At the DD-PBE0 on HSE06 geometries level, C on O's site next to Ge on Si's site in alpha-quartz SiO2 (P3221) (charge -1, spin 1/2, about C1 symmetry, nucleus: O with 1 Si at 1.59 Å and 1 Ge at 1.78 Å, 3.01 Å from the atom with the most spin) shows a ¹⁷O Fermi contact term of -15.2 MHz, an anisotropic ¹⁷O hyperfine coupling constant b (A∥ = a + 2b) of -2.93 MHz, a ¹⁷O quadrupole coupling constant of -5.79 MHz and a net spin within the atom's Voronoi cell of 0.018 electrons.